cubic Ti3Pt (Pm-3n), Ir_Ti center, 1 out of 24
functional: GGA-PBEsol
energy of substitution: -1.2 eV

cubic MnZn (Pm-3m)
functional: GGA-PBEsol
calculated VBM–CBM gap: 0.0 eV

hexagonal Ca6AuSb2 (P-62m)
functional: PET-OMat-S (machine-learned potential)
incompressibility: 36 GPa

tetragonal CdZn3S2Te2 (P-4m2), Cl_S center, 1 out of 8
functional: r²SCAN
unit cell dimension a: 4.191 angstrom
lattice parameter c: 11.72 angstrom
average nearest-neighbor distance at the 4-coordinate dopant site: 2.644 angstrom
change in cell volume per atom: 2.227 %